Simulation summary

Compound, Symmetry, System, Theory, Remark, Result
Si0.5Ge0.5(100)-(2×1) with H-capped dimers (one H per dimer atom) and adsorbed CH4, -, "coverage 0.82 × 10¹⁴ cm⁻², molecular state", HSE06-D3//r²SCAN+rVV10, not checked against measurements; one random arrangement of the alloy, adsorption energy E_ads (negative = exothermic) -0.18 eV
gaseous MoO(NMe2)⁺, -, "triplet, cation of: (dimethylamido)oxomolybdenum", ωB97X-D3(BJ), -, charge on the Mo atom from Hirshfeld population analysis (HPA) 1.06 e; charge on the O atom from Hirshfeld population analysis (HPA) -0.26 e; net charge on the dimethylamino ligand from Hirshfeld population analysis 0.20 e; Hirshfeld atomic spin population of molybdenum 1.87; Hirshfeld atomic spin population of oxygen 0.01; Hirshfeld spin density on the NMe2 ligand 0.12
CdI2-type hafnium(IV) sulfide, -, In_Hf center, r²SCAN+rVV10 with HSE06 band edges, a further charge may be stable; this method missed its lab check, highest stable charge q 0.00 e; lowest thermodynamically stable charge state -1 e
hydroxylated (101) face of α-cristobalite SiO2 with 4.9 OH nm⁻² present as single silanols, -, "band of the Hf-O stretch of OH bonded to Hf (one mode per cell) at the reacting site after the step O-HfCl3* + H2O → O-HfCl2(OH)* + HCl (earlier: HfCl4 binds at O-H and loses Cl as HCl), in-plane cell area of 1.6 nm²", PBEsol, "not checked against measurements; the product may have lower forms; less sure, as it couples to atoms that were held", IIR per cell (E ⊥ surface) 0.0 km/mol
Σ33 (441)[1-10] symmetric tilt grain boundary in fcc Ag, -, -, r²SCAN + Landauer transport, this method missed its lab check; a lower structure may exist; may depend on the cell's size, Sharvin-corrected specific resistance 0.199 fΩ m²; average electron reflection coefficient 15.2 %; areal Landauer conductance 0.7627 ×10¹⁵ S/m²
nickel monosilicide, No. 62, "free-standing 1.28 nm diameter [010] nanowire, wire stoichiometry Ni18Si18, 36 atoms in the 1D unit cell", r²SCAN, -, fraction of bulk bonds broken in the ideal cut (bond cutoff 2.72 Å) 19 %; fraction of undercoordinated atoms in the ideal bulk-cut structure 53 %
F⁻-mediated splitting of Ge(OH)3-SnH3 (GeSn model cluster) at its Ge–Sn bond under aqueous conditions, -, "explicit solvation by 3 further H2O, 1 mol dm⁻³ etchant, by an associative mechanism", LC-ωPBE-D3(BJ)/SMD//B3LYP-D4, this method missed its lab check, "Gibbs free energy of intermediate 3 (bond cleaved, new group on the central atom) relative to the separated reactants at 25 °C 101.1 kJ/mol; Gibbs free energy of the fourth transition state (H transfer) relative to the separated reactants at 25 °C 120.0 kJ/mol; relative free energy of the product complex (PC) at 25 °C, with the sum of the isolated reactants set to zero 35.5 kJ/mol"
bare Rh(111) slab, -, "Cl atom (in Cl4Nb; bonded to Nb) of reacted NbCl5 (split into Cl4Nb (on Rh) and Cl (on Rh)), surface coverage 1.01 nm⁻²", r²SCAN ΔSCF on r²SCAN+rVV10 geometries, not checked against measurements; other products may be lower, "chemical shift ΔEb of the Cl 2p3/2 photoelectron line against its mean position for the different Nb-bonded Cl atoms in NbCl5 vapour, on adding the substrate's work function before adsorption -2.68 eV; initial-state part of the Cl 2p3/2 shift (relative to Cl bonded to Nb in gaseous NbCl5, the mean over its unlike such atoms, after adding the adsorbate-free surface's work function) -0.72 eV; final-state (screening) part of the Cl 2p3/2 shift (relative to Cl bonded to Nb in gaseous NbCl5, the mean over its unlike such atoms, after adding the adsorbate-free surface's work function) -1.96 eV"
the gas-phase dissociative ionization e⁻ + WO2(NMe2) → WO2 + NMe2⁺ + 2 e⁻, -, -, B2GP-PLYP-D3(BJ)//ωB97X-D3(BJ), "not checked against measurements; a ground state's spin is unsure; the ion is taken intact, though it has a lower isomer", thermodynamic threshold energy at 0 K 13.25 eV
single ruthenium adatom on Co(0001) whose surface layer is a quarter Bi, -, -, transition-state theory on r²SCAN+rVV10 with RPBE's prefactor, "not checked against measurements; the search for paths was incomplete; the adatom is metastable, as it's lower once it enters or rearranges the surface; the added element's arrangement is assumed; the prefactor is assumed, and may be tenfold off", per-path rate constant for adatom exchange with a surface atom at 25 °C 1800 s⁻¹; per-path rate constant for adatom exchange with a surface atom at 100 °C 120000 s⁻¹; per-path rate constant for adatom exchange with a surface atom at 250 °C 1.4e+07 s⁻¹; per-path rate constant for adatom exchange with a surface atom at 400 °C 2e+08 s⁻¹
gaseous RhCp(N2), -, name: (cyclopentadienyl)(dinitrogen)rhodium, B2GP-PLYP-D3(BJ)//ωB97X-D3(BJ), not checked against measurements, anion vertical detachment energy 1.61 eV
SiO2/4H-SiC structure (polar faces) after nitridation, -, Si atom (bonded to 4 C at 1.88 to 1.94 Å; 2.1 Å from the defect's centre; 3.1 Å into the 4H-SiC from the interface at the Si face (0001) of 4H-SiC) at interstitial H (charge +1; 4.5 Å into the 4H-SiC from the interface at the Si face (0001) of 4H-SiC) in a stack, PBEsol ΔSCF on HSE06 geometries, atoms' shifts narrowly missed their lab check; one small model of the interface; the frozen core made Si's shifts 12% too large in test molecules, Si 2p core-level shift (CLS) referenced to the average binding energy inside the 4H-SiC with the defect absent 0.78 eV; Si 2p initial-state shift with respect to the average binding energy in the interior of the 4H-SiC without the defect 0.83 eV; core-hole relaxation contribution to the Si 2p chemical shift vs. the defect-free 4H-SiC interior average -0.05 eV